Simulation summary

[r2SCAN] Pb₄CdSTe₄ (Cm), neutral Cd-on-Pb antisite defect (site 1 of 4), 30-site supercell, all Δμ = 0 relative to the elemental phases: formation enthalpy = 0.28 eV